Simulation summary

ZnCd2Te3(100) surface in C2, no. 5, film thickness 6.7 Å / DFT-PBEsol / ionization energy: 5.25 eV
Al3InAs2Sb2(11-20) surface in P3m1, no. 156, film thickness 8.5 Å / DFT-HSE06 / ionization energy: 5.35 eV
Ga3InSe3S, Fe dopant on a Ga site (Fe_Ga) (next to 1 In, 1 S and 2 Se) in a sheet, 1 out of 12 / DFT-HSE06 / ionization energy: 6.39 eV
Sn2HfGeO8(100) surface in Cmmm, no. 65, film thickness 9.9 Å / DFT-HSE06 / ionization energy: 7.97 eV
SnPbK2As2(11-20) surface in P3m1, no. 156, film thickness 10.5 Å / DFT-PBEsol / ionization energy: 3.52 eV
LaAt3, I dopant on an At site (I_At) (2-fold site) in a sheet, 1 out of 24 / HISS / ionization energy: 6.37 eV
B4CO4 in I-4, (110) surface, 12.1 Å film / MVS / ionization energy: 7.35 eV
LaRbS2(11-20) surface in R-3m, no. 166, film thickness 8.5 Å / WC / ionization energy: 4.02 eV
KYTe2 in R-3m, (10-10) surface, 7.7 Å film / DFT (LDA) / ionization energy: 4.68 eV
AlGeO3(10-10) surface in P-31m, no. 162, film thickness 8.4 Å / DFT-r2SCAN / ionization energy: 6.90 eV
Rb4GaI5 in I4, (100) surface, 16.9 Å film / DFT-HSE06 / ionization energy: 5.45 eV
CrPO5 in P4/n, sheet, 1 layer / DFT (LDA) / ionization energy: 7.13 eV
Al4GaAs4Sb(100) surface in I-4m2, no. 119, film thickness 8.2 Å / DFT-PBEsol / ionization energy: 4.98 eV
CrSc2H6(111) surface in Fm-3m, no. 225, film thickness 3.7 Å / DFT-PBEsol / ionization energy: 3.17 eV
MoWS4 in Pc, no. 7, two-dimensional crystal, 1-layer / DFT (LDA) / ionization energy: 6.08 eV
Hg2CdSTe2(100) surface in Imm2, no. 44, film thickness 4.5 Å / DFT-HSE06 / ionization energy: 5.55 eV